First-principles data

We ran transition-state theory on HSE06-D3(BJ)//r2SCAN+rVV10 on the reaction PH3(g) + H* → PH2* + H2(g) (exchange with a surface group; the two bonds swap partners) at a surface Si atom on Si0.5Ge0.5(001)-2×1 with H surface coverage, in-plane lattice constant fixed to that of Si (ε = −2.0%) (2.36 nm² simulation cell) (remark: not checked against measurements; one random arrangement of the alloy) and found that its lg(r/s⁻¹) per free surface site, gas → TS, 1 Torr, 400 °C is -10.7, its lg(r/s⁻¹) per free surface site, gas → TS, 1 Torr, 600 °C is -7.5, its lg(r/s⁻¹) per free surface site, gas → TS, 1 Torr, 800 °C is -5.5, its lg(r/s⁻¹) per free surface site, gas → TS, 1 Torr, 1000 °C is -4.0, its log₁₀ of the first-order rate constant for reaction from the adsorbed state, in s⁻¹, at 400 °C is -3.6 and its log₁₀ of the first-order rate constant for reaction from the adsorbed state, in s⁻¹, at 600 °C is 0.0. We ran RPBE ΔSCF on r2SCAN+rVV10 geometries on a C atom (in C10H9Co2O4; bonded to 2 C and 2 Co) of reacted dicobalt hexacarbonyl tert-butylacetylene (split into C10H9Co2O4 (on Al and Ru), 2 × CO (on Ru) and H (on Ru)) on clean RuAl(110) surface (θ = 1.00 nm⁻²) (remark: its lab check passed, but had no case like this; other products may be lower) and found that its C 1s core-level binding energy relative to EF (calibrated against one experimental peak) is 283.49 eV. When an isolated pair of neutral Be and Sb atoms (lowest electronic state found, head-on collision, by centre-of-mass energy) is calculated with scalar-relativistic Hartree-Fock (remark: not checked against measurements), the turning-point distance for a collision energy of 1000 eV is 0.3723 Å and the turning-point distance for a collision energy of 3000 eV is 0.232 Å. When the NiSi(010) surface step SiH2Cl(ad) → SiH2(ad) + Cl(ad) (Ni/Si-terminated, cell edges b < a < c) is calculated with optB88-vdW//rev-vdW-DF2 (remark: the same calculation in rev-vdW-DF2 missed its lab check), the activation energy (Ea) relative to the adsorbed reactant state is 0.04 eV.